DFT results

[harmonic transition-state theory on r²SCAN+rVV10//rev-vdW-DF2] Ru(PF3)5* fragmentation step giving Ru(PF3)4* + PF3* on an Ru(0001) slab (remark: the same calculation in rev-vdW-DF2 missed its lab check on barriers; the saddle is mainly another motion than the bond's breaking): log10 of the forward rate constant in s⁻¹ (200 °C) = 9.8, log10 of the forward rate constant in s⁻¹ (300 °C) = 10.0, log10 of the forward rate constant in s⁻¹ (400 °C) = 10.2, log10 of the backward rate constant in s⁻¹ (300 °C, per site at unit coverages) = -19.6, log10 of the reaction probability per collision from the gas (300 °C) = -1.5